{"compound": "hydroxylated m-ZrO2(001) [7.5 bridging OH nm⁻², 3.7 OH nm⁻² → F]", "system": "surface area of 1.07 nm² per cell", "method": "HSE06//r2SCAN+rVV10", "highest occupied energy level in the top half of the slab with respect to vacuum [eV]": -8.61, "conduction band minimum of the slab's upper half relative to vacuum [eV]": -3.07}
{"compound": "initially unpassivated GaAs(110) with bromine adsorbed to an areal density of 3.0 atoms/nm²", "system": "surface area of 1.35 nm² per cell", "method": "HSE06//r2SCAN+rVV10", "remark": "a rebuilt layer, which a real surface needn't reach; r2SCAN+rVV10 missed its lab check on level shifts", "highest occupied energy level in the top half of the slab with respect to vacuum [eV]": -6.15, "conduction band minimum of the slab's upper half relative to vacuum [eV]": -4.35}
{"compound": "initially unmodified, bare monoclinic WO3(001) in which 5.5 O per square nanometre have each given way to 2 Br", "system": "surface area of 1.08 nm² per cell", "method": "HSE06//r2SCAN+rVV10", "remark": "a rebuilt layer, which a real surface needn't reach", "highest occupied energy level in the top half of the slab with respect to vacuum [eV]": -7.49, "conduction band minimum of the slab's upper half relative to vacuum [eV]": -6.09}
{"compound": "(001)-oriented anatase-phase TiO2 with HCl adsorbed on its previously bare surface at an areal density of 3.1 nm⁻²", "system": "surface area of 1.28 nm² per cell", "method": "r2SCAN+rVV10", "remark": "a rebuilt layer, which a real surface needn't reach; the starting surface has a lower form", "highest occupied energy level in the top half of the slab with respect to vacuum [eV]": -8.20, "conduction band minimum of the slab's upper half relative to vacuum [eV]": -5.55}
{"compound": "GaN(0001) slab with F at three per four uppermost Ga atoms, after 1.0 N per nm² were each swapped for 3 F", "system": "surface area of 1.05 nm² per cell", "method": "r2SCAN+rVV10", "remark": "a rebuilt layer, which a real surface needn't reach; the polar slab has an unscreened field", "highest occupied energy level in the top half of the slab with respect to vacuum [eV]": -7.92, "conduction band minimum of the slab's upper half relative to vacuum [eV]": -5.38}
{"compound": "initially unpassivated AlN(10-10) with fluorine adsorbed to an areal density of 4.3 atoms/nm²", "system": "surface area of 0.93 nm² per cell", "method": "r2SCAN+rVV10", "remark": "a rebuilt layer, which a real surface needn't reach", "highest occupied energy level in the top half of the slab with respect to vacuum [eV]": -6.64, "conduction band minimum of the slab's upper half relative to vacuum [eV]": -4.50}
{"compound": "Ge(110), with one H on each top Ge atom, after replacing 2.2 H per nm² by Cl", "system": "1.36 nm² cell", "method": "r2SCAN+rVV10", "remark": "this method missed its lab check on level shifts", "highest occupied energy level in the top half of the slab with respect to vacuum [eV]": -5.11, "conduction band minimum of the slab's upper half relative to vacuum [eV]": -4.06}
{"compound": "SrO-terminated, hydroxylated and reconstructed tetragonal SrTiO3(001) surface with two-Sr-bridging OH and lattice OH, after uptake of 0.8 HCl per nm²", "system": "surface area of 1.21 nm² per cell", "method": "HSE06//r2SCAN+rVV10", "remark": "a rebuilt layer, which a real surface needn't reach", "highest occupied energy level in the top half of the slab with respect to vacuum [eV]": -6.16, "conduction band minimum of the slab's upper half relative to vacuum [eV]": -2.40}
{"compound": "Si0.5Ge0.5(100)-(2×1) with one H per dimer atom, after adsorption of 2.4 HCl per nm²", "system": "surface area of 1.23 nm² per cell", "method": "HSE06//r2SCAN+rVV10", "remark": "a rebuilt layer, which a real surface needn't reach; one random arrangement of the alloy; r2SCAN+rVV10 missed its lab check on level shifts", "highest occupied energy level in the top half of the slab with respect to vacuum [eV]": -5.63, "conduction band minimum of the slab's upper half relative to vacuum [eV]": -3.62}
{"compound": "initially bare 4H-SiC(11-20), after adsorbing 11.2 HCl per nm²", "system": "1.07 nm² cell", "method": "HSE06//r2SCAN+rVV10", "remark": "a rebuilt layer, which a real surface needn't reach; r2SCAN+rVV10 missed its lab check on level shifts", "highest occupied energy level in the top half of the slab with respect to vacuum [eV]": -7.68, "conduction band minimum of the slab's upper half relative to vacuum [eV]": -3.69}
{"compound": "(0001) surface of α-quartz SiO2 at 9.7 F nm⁻², after substitution of 2.8 O nm⁻² by 2 F apiece", "system": "surface area of 1.44 nm² per cell", "method": "r2SCAN+rVV10", "highest occupied energy level in the top half of the slab with respect to vacuum [eV]": -9.64, "conduction band minimum of the slab's upper half relative to vacuum [eV]": -2.07}
{"compound": "H-terminated Si(110) (one H per top Si atom) with 7.2 H per nm² replaced by I", "system": "surface area of 1.25 nm² per cell", "method": "r2SCAN+rVV10", "remark": "a rebuilt layer, which a real surface needn't reach; this method missed its lab check on level shifts", "highest occupied energy level in the top half of the slab with respect to vacuum [eV]": -5.07, "conduction band minimum of the slab's upper half relative to vacuum [eV]": -4.27}
{"compound": "diamond(100)-(2×1), with one H on each dimer atom, after replacing 7.9 H per nm² by Br", "system": "surface area of 1.01 nm² per cell", "method": "HSE06//r2SCAN+rVV10", "remark": "r2SCAN+rVV10 missed its lab check on level shifts", "highest occupied energy level in the top half of the slab with respect to vacuum [eV]": -6.72, "conduction band minimum of the slab's upper half relative to vacuum [eV]": -1.70}